Calculated properties

Calculations on Al on Si's site next to As on Si's site in alpha-quartz SiO2 (P3221) (charge -1, spin 1/2, about C1 symmetry, nucleus: O with 1 Si at 1.61 Å and 1 As at 1.75 Å, 1.75 Å from the atom with the most spin) with DD-PBE0 on HSE06 geometries (remark: this charge is never the stable one) yield an isotropic ¹⁷O hyperfine coupling a of -27.8 MHz, an axial ¹⁷O hyperfine coupling b (A∥ = a + 2b) of -7.17 MHz, a quadrupole coupling eQVzz/h of ¹⁷O of -7.73 MHz and a net spin on the atom (in its Voronoi cell) of 0.038 electrons.
Calculations on the Va_O-Va_O complex in monoclinic hafnium oxide (P2₁/c, No. 14) (charge -3, spin 1/2, on the O site with 4 Hf at a mean 2.20 Å and the O site with 4 Hf at a mean 2.20 Å, about Ci symmetry, nucleus: O with 3 Hf at 2.03 to 2.15 Å, 3.58 Å from the atom with the most spin, mean of 2 alike) with PBEsol on HSE06 geometries yield an isotropic ¹⁷O hyperfine coupling a of -2.36 MHz, an axial ¹⁷O hyperfine coupling b (A∥ = a + 2b) of -0.42 MHz, a quadrupole coupling eQVzz/h of ¹⁷O of -0.61 MHz and a net spin on the atom (in its Voronoi cell) of 0.010 electrons.